Formula; Symmetry; Method; Result
C6H6O6U; Pnnm; r2SCAN+rVV10 shifted to the HSE06 gap; "long-wavelength refractive index 1.74; electronic part of the relative permittivity (εel) 3.04; index of refraction n for 589 nm light 1.78; double refraction at long wavelengths 0.154; birefringence at a wavelength of 589 nm 0.188; Abbe number 26"
PtC8H12S4; P-1, No. 2; r2SCAN+rVV10 shifted to the HSE06 gap; "long-wavelength refractive index 2.79; electronic part of the relative permittivity (εel) 7.80; double refraction at long wavelengths 2.053; birefringence at a wavelength of 589 nm 2.190; direct-transition absorption onset at α = 1 × 10⁴ cm⁻¹ 0.67 eV; calculated absorption onset relative to the band gap 0.00 eV"
Y2MoO4(SeO3)2; P-1, No. 2; r2SCAN shifted to the HSE06 gap; "long-wavelength refractive index 2.00; electronic part of the relative permittivity (εel) 4.02; index of refraction n for 589 nm light 2.05; double refraction at long wavelengths 0.057; birefringence at a wavelength of 589 nm 0.058; Abbe number 32"
Y2MnO2Se2; P-4m2; r2SCAN shifted to the HSE06 gap; "long-wavelength refractive index 2.37; electronic part of the relative permittivity (εel) 5.64; index of refraction n for 589 nm light 2.51; double refraction at long wavelengths 0.092; birefringence at a wavelength of 589 nm 0.126; Abbe number 13"
KCoTiSe3; P21/m, No. 11; r2SCAN shifted to the HSE06 gap; "long-wavelength refractive index 3.24; electronic part of the relative permittivity (εel) 10.5; index of refraction n for 589 nm light 3.14; double refraction at long wavelengths 1.078; birefringence at a wavelength of 589 nm 0.667; direct-transition absorption onset at α = 1 × 10⁴ cm⁻¹ 0.94 eV"
CuBe2Cl6; C2/c, No. 15; r2SCAN+rVV10 shifted to the HSE06 gap; "long-wavelength refractive index 1.78; electronic part of the relative permittivity (εel) 3.18; index of refraction n for 589 nm light 1.86; double refraction at long wavelengths 0.196; birefringence at a wavelength of 589 nm 0.281; Abbe number 8.8"
Rb3LaCl6; R-3; r2SCAN+rVV10 shifted to the HSE06 gap; "long-wavelength refractive index 1.57; electronic part of the relative permittivity (εel) 2.46; index of refraction n for 589 nm light 1.59; double refraction at long wavelengths 0.000; birefringence at a wavelength of 589 nm 0.000; Abbe number 46"
LaCuW2O8; P-1; r2SCAN shifted to the HSE06 gap; "long-wavelength refractive index 2.19; electronic part of the relative permittivity (εel) 4.81; index of refraction n for 589 nm light 2.31; double refraction at long wavelengths 0.190; birefringence at a wavelength of 589 nm 0.261; direct-transition absorption onset at α = 1 × 10⁴ cm⁻¹ 2.80 eV"